crystal & space group & case & theory & density of states within about 0.4 eV of the Fermi energy [states/eV per atom] \\
\hline
AuCu2 & I4/mmm & Ag substituting for Au, 6.25% Ag & r²SCAN & 0.298 \\
Hf4PtPd & P4/mmm & Ti substituting for Hf (next to 9 Hf, 1 Pd and 4 Pt), 2.78% Ti & r²SCAN & 0.580 \\